Simulation summary

When the vanadium telluride V2Te (P4/nmm, #129) is calculated with rVV10, the mean density of states in a window of roughly ±0.2 eV centred on E_F is 0.908 states/eV per atom, the Hill shear modulus is 25.83 GPa, the Young's modulus E in the Hill approximation is 68.55 GPa, the C11 is 153.0 GPa, the C12 is 82.94 GPa and the C13 is 24.98 GPa.
When NbMoRuC (P-6m2) is calculated with SCAN+rVV10, the mean atomic volume is 13.2 Å3/atom.
We ran PET-OMat-S (machine-learned potential) on Ga4NP2Bi (Pmm2) and found that its mean atomic volume is 20.9 Å3/atom.
When SnHgNa2Se3S (P1, #1) is calculated with HSE06, the computed E_g is 2.09 eV.
We ran SG4 on the tungsten aluminum gallium carbide W6AlGa2C3 (Cm, #8) and found that its mean density of states in a window of roughly ±0.4 eV centred on E_F is 0.595 states/eV per atom and its enthalpy of mixing ΔH_mix from the R3m end members W2GaC and W2AlC is 3.714 meV/atom.
We ran r²SCAN on Mg5SSeTe3 (R3m) (-1.6% uniaxial strain along [0001]) and found that its strain energy per atom is 1.406 meV/atom and its σ (uniaxial, tension positive) is -0.933 GPa.
We ran PBEsol on Ta2W2Cu intermetallic (I4/mmm, #139) and found that its mean atomic volume is 15.7 Å3/atom.
When half-Heusler LiCdP (F-43m) is calculated with PBEsol, the ν_H is 0.232, the v_L (polycrystal) is 4.997 km/s, the polycrystalline shear wave velocity is 2.954 km/s and the Debye temperature from elastic wave velocities is 369.0 K.